{"formula": "orthorhombic CuVO4", "sg": "Imma, orthorhombic", "case": "at 300 K", "xc": "r2SCAN+rVV10", "third-order anharmonic force in classically sampled thermal configurations as a percent of the harmonic force": 15, "4ph percentage of the scattering rate of heat-carrying modes": 18, "percentage contribution of tunneling to thermal conductivity": 8}
{"formula": "trigonal MgNiCoF6", "sg": "P-31c, trigonal", "case": "at 300 K", "xc": "r2SCAN+U", "third-order anharmonic force in classically sampled thermal configurations as a percent of the harmonic force": 19, "4ph percentage of the scattering rate of heat-carrying modes": 5, "percentage contribution of tunneling to thermal conductivity": 7}